DFT results

Within rev-vdW-DF2, CH3NC(CH2)NCH2 on Ru(10-11) is found to have a net atoms-in-molecules (AIM) charge of the adsorbate of -0.90 e, a ΔΦ (after minus before adsorption) at one adsorbate per 0.93 nm² of -0.91 eV and a harmonic ν_max of the adsorbate of 3069 cm-1.
Within RPA+rSE@PBEsol//r2SCAN+rVV10, SiMe3(OMe) adsorbed on β-Si3N4(0001) with 6.0 F and 6.0 NH per nm² (molecular adsorption, coverage 0.67 nm⁻²) (remark: not checked against measurements) is found to have an adsorption energy, defined as E(adsorbate/surface) − E(surface) − E(free adsorbate) of -0.46 eV.
A complex of a Li-on-Ga substitution and the F interstitial in GaN (lowest-energy structure taken separately for each charge) was studied in r2SCAN (remark: not checked against measurements), where its P_min (q = -1, E_F at VBM), lowest principal value of the elastic dipole tensor P_ij (P > 0 for expansion) equals 5.9 eV, its middle of the three eigenvalues of the elastic dipole P, charge state q = -1, Fermi level pinned at the VBM, P > 0 for expansion equals 7.7 eV and its P_1 in the -1 charge state for E_F = E_v (elastic dipole principal values ordered P_1 ≥ P_2 ≥ P_3, positive for dilatation of the crystal) equals 18.5 eV.
Within r2SCAN, Ti on Si's site next to interstitial H in 4H-SiC (P63mc) (4H polytype, charge -1, Cs symmetry, local vibrational mode: the highest of 3, mainly a stretch of Ti-H) is found to have a vibrational frequency in the harmonic approximation of 1721 cm-1 and a harmonic vibrational frequency of the deuterated defect (H → D) of 1235 cm-1.
the gas-phase dissociative electron attachment e⁻ + Ti(C5Me5)(OMe)2 → Ti(OMe)2⁻ + C5Me5 was studied in PBE0-D3(BJ)//ωB97X-D3(BJ) (remark: not checked against measurements), where its thermochemical threshold E_th(0 K) equals 3.42 eV.
tetragonal Al3Ti (No. 139) (D0₂₂ phase) was studied in PBEsol on rescaled r2SCAN geometries (remark: not checked against measurements), where its ballistic conductance per cross-sectional area of the bulk crystal for [1-1-1] transport at 300 K equals 0.514 ×10¹⁵ S/m².
Within r2SCAN+rVV10, the reaction Si-H* + Hf(NMe2)4 → Si-NMe2* + HfH(NMe2)3 (Hf(NMe2)4 = tetrakis(dimethylamido)hafnium) on Si0.5Ge0.5(100)-(2×1) slab with one H adsorbed on each atom of the surface dimers (surface cell area 1.22 nm²) (remark: not checked against measurements; one random arrangement of the alloy) is found to have a ΔE_rxn (separated reactants → separated products) of 0.38 eV.
The reaction [C5H13O2Si]* + Ru(tmm)(CO)3 → [C5H13O2Si]Ru(tmm)(CO)2* + CO (Ru(tmm)(CO)3 = tricarbonyl(trimethylenemethane)ruthenium) at a full inhibitor layer of trimethoxy(propyl)silane (bound by Si(nPr)(OMe)3 → SiC5H13O2* + CH2O* + ½ H2; 2.0 per nm²) on bare (110) face of tungsten (surface cell area 1.48 nm², p = 10 Pa) was studied in transition-state theory on rev-vdW-DF2//r2SCAN+rVV10 (remark: not checked against measurements; an unconfirmed saddle; with estimated vibrations), where its log10 of the surface reaction rate constant relative to the adsorbed state, k in s⁻¹, T = 250 °C equals -5.7.
Within HSE06-D3(BJ)//r2SCAN+rVV10, the reaction Si* + F* + SiI4(g) → SiI* + SiFI3(g) at a top Si atom (originally bonded to 3 O and 1 F) on α-cristobalite SiO2(101) with 4.9 × 10¹⁴ F atoms per cm² (1.63 nm² supercell) (remark: not checked against measurements) is found to have a reaction energy of the ligand's uptake of 0.16 eV.
a bilayer of α-In2Se3 (fourfold side down) on α-In2Se3 (fourfold side up) in AcBbA BcCaB stacking (under a vertical pressure of 2 GPa, sites lettered from the bottom, anions in capitals) was studied in rev-vdW-DF2 with spin-orbit coupling (remark: not checked against measurements; a layer's own planes slip at some shifts, so it may keep its form only by symmetry), where its calculated E_gap equals 0.45 eV.
near-interface oxygen vacancy in a-Al2O3/a-InGaZnO4 (6.6 Å into the amorphous InGaZnO4 from interface 2, total charge +1, reaction: H in the O vacancy → the vacancy + H on a nearby anion) was studied in r2SCAN + harmonic transition-state theory (remark: one path at one site in one model; only H's modes are counted; no tunnelling; not checked against measurements), where its KIE (k_H/k_D) of the forward reaction at 125 °C equals 2.0, its KIE (k_H/k_D) of the forward reaction at 400 °C equals 1.7, its reverse H/D kinetic isotope effect at 125 °C equals 5.7 and its reverse H/D kinetic isotope effect at 400 °C equals 2.8.
the gas-phase protolysis Zn(C2H5)2 + N2H4 → Zn(NH2NH)(C2H5) + C2H6 was studied in PBE0-D3(BJ)//ωB97X-D3(BJ), where its reaction enthalpy ΔH_r (298 K) equals -42.8 kJ/mol.
An O atom (bonded to 3 Ga at 1.86 to 2.02 Å) in amorphous Ga-Zn mixed oxide with a molar Ga-to-Zn ratio of 2:1 (melt-quench model no. 2, without defects) was studied in HSE06 on r2SCAN geometries (remark: such values missed their lab check; a learned potential made the glass), where its ¹⁷O C_Q equals 3.78 MHz.
Within HISS + transition-state theory with a kT/h prefactor, •Si≡(Ge,O,Si) dangling bond near the interface of the HfO2/SiO2/Si0.75Ge0.25(001) stack with the Si0.75Ge0.25 strained to Si (0.6 Å into the Si0.75Ge0.25 from interface 1, the upper (001) face of Si0.75Ge0.25 against SiO2, total charge 0, reaction: Si• + HF → Si-F + H) (remark: one path at one site in one model; the released atom ends up bonded, not free; an end point may not be fully relaxed; not checked against measurements) is found to have a zero-point-corrected log10 of the reverse reaction rate in s⁻¹ at 125 °C of -12.4 and a zero-point-corrected log10 of the reverse reaction rate in s⁻¹ at 400 °C of -1.8.
Within PBEsol, wurtzite ZnO with Mg on 4.17% of the cation sites (stress-free, one quasi-random Zn46Mg2O48 cell, uniform polarization reversal through the layered hexagonal structure) (remark: the same calculation in r2SCAN+rVV10 missed its lab check; real films switch at far lower fields) is found to have an intrinsic coercive field from the maximum slope of the switching path, forward of 19.1 MV/cm and a backward intrinsic coercive field (maximum-slope estimate from the switching path) of 18.3 MV/cm.
the reaction C2H5* → CH3* + CH2* on Mo(111) was studied in rev-vdW-DF2 (remark: this method missed its lab check), where its intrinsic activation energy of the surface step, from the adsorbed reactant equals 1.07 eV.